Computed values

formula & space group & case & theory & remark & result \\
\hline
chalcopyrite CuGaSe2 & I-42d & (110) surface, 10.0 Å film & CHGNet 0.3.0 (machine-learned potential) & - & surface energy per unit area 0.23 J m⁻² \\
antifluorite Mg$_2$Sn(110) slab & Fm$\bar{3}$m & t$_{film}$ = 11.9 Å & PBEsol & - & surface energy per unit area 0.68 J m⁻² \\
ScNi6C2S2 & Pm & - & PET-OMat-S (machine-learned potential) & - & bulk modulus K 78 GPa \\
Pd1 Se2(001) slab & Pa$\bar{3}$ & t$_{film}$ = 6.3 Å & PBE & - & nearest-neighbor distance averaged over all atoms 2.489 angstrom; height difference between the highest and lowest nuclei in the film 4.837 angstrom; shortest interatomic contact 2.458 angstrom \\
B27 TiSi(100) slab & - & t$_{film}$ = 16.3 Å & LDA & doubtful: it includes the strain energy of another functional's geometry & surface energy per unit area 2.65 J m⁻² \\
Ge1 Pb1 & P3m1 & - & PBEsol & - & density of states within about 0.2 eV of the Fermi energy 0.414 states/eV per atom \\
Ag1 Ni3 Zn4 & Cmmm & - & MACE-MPA-0 (machine-learned potential) & - & lowest zone-centre optic mode frequency (negative when imaginary) 73.27 1/cm \\
PtInGa & F-43m & - & PBEsol & - & cell volume per atom 19.6 A^3/atom \\
ordered InP$_{0.6}$As$_{0.4}$(11$\bar{2}$0) slab & R3m & t$_{film}$ = 6.3 Å & PBEsol+D3(BJ) & - & IP 5.06 eV \\
stannite Cu2HgSiTe4 & I-42m & B substituting for Si, 1 in 4 & PBEsol & doubtful & c 11.70 angstrom \\
Al1 N1 & - & Va$_{\mathrm{N}}^{0}$ in a sheet, 32 atoms per supercell & HSE03 & - & IP 2.80 eV \\
Al1 Cu1 Ni2(110) slab & Pmm2 & t$_{film}$ = 4.2 Å & r2SCAN & - & density of states within about 0.2 eV of the Fermi energy 0.669 states/eV per atom \\
Bi2 Rb2 S1 Sc2 & I4/mmm & Sb$_{\mathrm{Bi}}$, 1-in-10 replacement & SevenNet-l3i5 (machine-learned potential) & - & substitution energy -0.38 eV \\
CuAl5 & Cmmm & - & PET-MAD-S 1.6 (machine-learned potential) & - & bulk modulus K 98 GPa \\
Ga2 N1 P1 & P3m1 & S$_{\mathrm{N}}$, 1-in-9 replacement & PBEsol+D3(BJ) & - & density of states within about 0.4 eV of the Fermi energy 0.062 states/eV per atom \\
FeSi-type PtAl(110) slab & - & t$_{film}$ = 6.9 Å & PBEsol & - & surface energy per unit area 1.98 J m⁻² \\
BaSrTi2O6 & Cm & Fe substituting for Ti (site 1 of 2), 1 in 6 & PBEsol & - & total magnetic moment per cell 2 μ_B; maximum local spin moment 1.658 μ_B \\
Ge1 Hf1 N2 O1 & Cm & - & PBE & doubtful & m$_h$* (harmonic average over directions) 2.146 m₀ \\
Si6 V1 W2(001) slab & Immm & t$_{film}$ = 19.0 Å & r2SCAN & - & work function 4.90 eV \\
ordered WSi$_{0.5}$Ge$_{0.5}$ & Pmm2 & Va$_{\mathrm{W}}^{0}$ (next to 2 Ge and 4 Si), 32-atom host supercell, chemical potentials taken from the elemental phases & MACE-MPA-0 (machine-learned potential) & - & E$_f$ 0.61 eV \\
S2 Zr1(010) slab & P2$_1$/c & t$_{film}$ = 6.3 Å & MACE-MPA-0 (machine-learned potential) & - & surface energy per unit area 0.83 J m⁻² \\
C1 Ge2 Si2 Sn1 & Imm2 & - & PBE & - & lattice parameter a 3.667 angstrom; unit-cell parameter b 3.876 angstrom; c 16.63 angstrom \\
ordered Ta$_{0.5}$Nb$_{0.5}$C(10$\bar{1}$0) slab & R$\bar{3}$m & t$_{film}$ = 3.7 Å & PET-OMAD-S (machine-learned potential) & - & surface energy per unit area 2.96 J m⁻² \\
ordered W$_{0.5}$Mo$_{0.5}$N & P3m1 & B$_{\mathrm{N}}$ (site 3 of 4), x_B = 25% & PBE & - & density of states within about 0.4 eV of the Fermi energy 0.336 states/eV per atom \\